DFT results

1. clean (1-102) facet of α-phase Al2O3, ordered monolayer of the sulfonic acid C18H38O3S (R-SO3H → RSO3* + H*, R = octadecyl, H* on a surface anion), coverage 2.74 molecules nm⁻², 2 per surface cell: r2SCAN+rVV10 on rev-vdW-DF2 geometries (remark: this kind of calculation missed its lab check; such changes were mostly too negative) ΔΦ (vacuum level shift, no band bending) -0.79 eV
2. adsorbate-free AlN(10-10), ordered monolayer of the thiol C11H25NS (R-SH → RS* + H*, R = 11-aminoundecyl, H* on a surface anion), coverage 4.32 molecules nm⁻², 2 per surface cell: r2SCAN+rVV10 on rev-vdW-DF2 geometries (remark: this kind of calculation missed its lab check; such changes were mostly too negative) ΔΦ (vacuum level shift, no band bending) -0.55 eV
3. bare anatase TiO2(101), ordered monolayer of the thiol C6H5F9S (R-SH → RS* + H*, R = 1H,1H,2H,2H-perfluorohexyl, H* on a surface anion), 3.45 molecules per nm², 2 per cell: BEEF-vdW on rev-vdW-DF2 geometries (remark: this kind of calculation missed its lab check; such changes were mostly too negative; protons moved, so the layer isn't quite the equation's product) ΔΦ (vacuum level shift, no band bending) -0.52 eV
4. clean niobium (110) surface, ordered monolayer of the thiol C4H10S (R-SH → RS* + ½ H2, R = butyl), coverage 5.21 molecules nm⁻², 2 per surface cell: BEEF-vdW on rev-vdW-DF2 geometries (remark: this kind of calculation missed its lab check; such changes were mostly too negative) change in work function after coating (Δφ) -2.20 eV
5. clean copper (100) surface, ordered monolayer of the phosphonic acid C6H6F9O3P (R-PO(OH)2 → RPO3H* + ½ H2, R = 1H,1H,2H,2H-perfluorohexyl), coverage 2.63 molecules nm⁻², 1 per surface cell: BEEF-vdW on rev-vdW-DF2 geometries (remark: this kind of calculation missed its lab check; such changes were mostly too negative) change in work function after coating (Δφ) -0.53 eV
6. clean gold (111) surface, ordered monolayer of the phosphonic acid C7H9O3P (R-PO(OH)2 → RPO3H* + ½ H2, R = benzyl), coverage 3.92 molecules nm⁻², 2 per surface cell: r2SCAN+rVV10 on rev-vdW-DF2 geometries (remark: this kind of calculation missed its lab check; such changes were mostly too negative; without the herringbone reconstruction) change in work function after coating (Δφ) -0.53 eV
7. bare tetragonal SrTiO3(001), SrO-ended, ordered monolayer of the sulfonic acid C4H10O3S (R-SO3H → RSO3* + H*, R = butyl, H* on a surface anion), coverage 2.2 molecules nm⁻², 2 per surface cell: r2SCAN+rVV10 on rev-vdW-DF2 geometries (remark: this kind of calculation missed its lab check; such changes were mostly too negative) ΔΦ (vacuum level shift, no band bending) 1.29 eV
8. adsorbate-free GaN(10-10), ordered monolayer of the phosphonic acid C7H9O3P (R-PO(OH)2 → RPO3H* + H*, R = benzyl, H* on a surface anion), coverage 3.04 molecules nm⁻², 1 per surface cell: optB88-vdW on rev-vdW-DF2 geometries (remark: this kind of calculation missed its lab check; such changes were mostly too negative; protons moved, so the layer isn't quite the equation's product) ΔΦ (vacuum level shift, no band bending) 0.69 eV